- clean bixbyite In2O3(111) surface, surface In atom (bonded to 5 O, and to Cl of the adsorbate; 1.0 Å below the adsorbate-free surface's top heavy atom; one of 2 alike) beside reacted TaCl5 (split into Cl4Ta (on In and O) and Cl (on In)), surface concentration Γ = 0.56 nm⁻²: HSE06 ΔSCF on r2SCAN+rVV10 geometries (remark: its lab check passed, but had no case like this; its calibration, in a metal, may not carry over; other products may be lower) core-level In 3d5/2 binding energy (from the vacuum level of the adsorbate-free surface, calibrated to one measured line) 449.48 eV